Simulation summary

Formula & Symmetry & System & Theory & Result \\
\hline
orthorhombic CoSbTe & Pmn21, No. 31 & - & OFR2 & D(E) averaged from about 0.2 eV below to about 0.2 eV above E_F 0.311 states/eV per atom \\
orthorhombic ordered YP0.2As0.8 & Immm, No. 71 & on the lattice of La5PAs4 & r2SCAN meta-GGA & D(E) averaged from about 0.2 eV below to about 0.2 eV above E_F 0.034 states/eV per atom \\
rhombohedral Al3RuW2 & R-3m, No. 166 & - & GGA-PBEsol & D(E) averaged from about 0.2 eV below to about 0.2 eV above E_F 0.508 states/eV per atom \\
tetragonal Al5Ni4Ta & P4/mmm, No. 123 & - & HSE12s & D(E) averaged from about 0.2 eV below to about 0.2 eV above E_F 0.232 states/eV per atom \\
tetragonal CuPdAsO & P4/nmm, No. 129 & - & MS-B86bl & D(E) averaged from about 0.2 eV below to about 0.2 eV above E_F 0.537 states/eV per atom \\
hexagonal Sc2MgN & P63/mmc, No. 194 & -1.5% biaxial strain in the (0001) plane & vdW-DF & D(E) averaged from about 0.2 eV below to about 0.2 eV above E_F 1.022 states/eV per atom \\
orthorhombic HNiS2 & Pmn21, No. 31 & - & DFT-LDA & D(E) averaged from about 0.2 eV below to about 0.2 eV above E_F 0.256 states/eV per atom \\
tetragonal TiRb2Br5 & P4/mmm, No. 123 & - & rMS-RPBEl & D(E) averaged from about 0.2 eV below to about 0.2 eV above E_F 0.362 states/eV per atom; spin polarization P close to the Fermi level 100 %; maximum spin magnetic moment on a single atom 0.907 μ_B \\
trigonal Ta3TiC2Pb2 & P3m1, No. 156 & - & HSEsol & D(E) averaged from about 0.2 eV below to about 0.2 eV above E_F 0.322 states/eV per atom \\
hexagonal Pd2NiCo & P-6m2, No. 187 & - & DFT-LDA & D(E) averaged from about 0.2 eV below to about 0.2 eV above E_F 1.415 states/eV per atom; spin polarization P close to the Fermi level -78.02 %; maximum spin magnetic moment on a single atom 1.861 μ_B \\
AgAu2PdIn2 & P3m1 & - & GGA-PBEsol & D(E) averaged from about 0.2 eV below to about 0.2 eV above E_F 0.267 states/eV per atom \\
tetragonal Cu3Ti2 & I4/mmm, No. 139 & - & GGA-PBEsol & D(E) averaged from about 0.2 eV below to about 0.2 eV above E_F 0.918 states/eV per atom; spin polarization P close to the Fermi level -3.75 %; maximum spin magnetic moment on a single atom 0.263 μ_B \\